First-principles data

With DFT-PBEsol, we obtain for In6AlAs5Sb2 [No. 8] (under uniaxial strain of +0.5% in the [010] direction) a longest distance from Sb to its first shell of neighbours of 2.809 Å and a mean transverse strain of -0.140 %. Calculations on InGaPSb [Pmm2] (+2.4% biaxial strain in the (100) plane) with DFT-PBEsol yield a longest distance from Sb to its first shell of neighbours of 2.788 Å and a strain normal to the (100) plane of -1.579 %. With PBE+D3(BJ), we obtain for BiSbSe2I2 [No. 31] (-0.75% (010) biaxial strain) a longest distance from Sb to its first shell of neighbours of 2.778 Å and a strain normal to the (010) plane of 0.546 %. With DFT-PBEsol, we obtain for Sb4P3I3 [No. 6] (at a pressure of 4 GPa) a longest distance from Sb to its first shell of neighbours of 3.184 Å and a change in volume of -10.77 %. Calculations on In4Al2P5Sb [No. 6] (under uniaxial strain of -4.5% in the [001] direction) with DFT-PBEsol yield a longest distance from Sb to its first shell of neighbours of 2.726 Å and a mean transverse strain of 1.117 %. Calculations on In4P2AsSb [No. 25] (under uniaxial strain of +2.25% in the [010] direction) with DFT-PBE yield a longest distance from Sb to its first shell of neighbours of 2.823 Å and a mean transverse strain of -0.631 %. Calculations on InGa2As2Sb [Imm2] with DFT-PBEsol yield a longest distance from Sb to its first shell of neighbours of 2.762 Å. Calculations on lanthanum antimonide (LaSb2) [No. 64] (+2.4% (001) biaxial strain) with DFT-PBEsol yield a longest distance from Sb to its first shell of neighbours of 3.434 Å and a strain normal to the (001) plane of -2.852 %. Calculations on Ga3Al3As5Sb [No. 8] (+2% (001) biaxial strain) with DFT (r2SCAN) yield a longest distance from Sb to its first shell of neighbours of 2.644 Å and a strain normal to the (001) plane of -0.894 %. Calculations on zirconium antimonide (ZrSb2) [No. 70] with DFT-PBE yield a longest distance from Sb to its first shell of neighbours of 3.233 Å. Calculations on SbAs7 [No. 6] (+0.5% (100) biaxial strain) with PBE+D3(BJ) yield a longest distance from Sb to its first shell of neighbours of 2.697 Å and a strain normal to the (100) plane of -0.460 %. Calculations on SbBN2 [No. 12] (+1.2% (100) biaxial strain) with rVV10 yield a longest distance from Sb to its first shell of neighbours of 2.133 Å and a strain normal to the (100) plane of -0.833 %.